monoclinic Au2 Ge1 P2 [C2/m, no. 12] by DFT-r2SCAN => rms group velocity of electrons at the Fermi energy 4.71 10⁵ m/s, a-axis plasma energy ħω_p 2.75 eV, ωp,b 2.71 eV, ħω_p,c 3.13 eV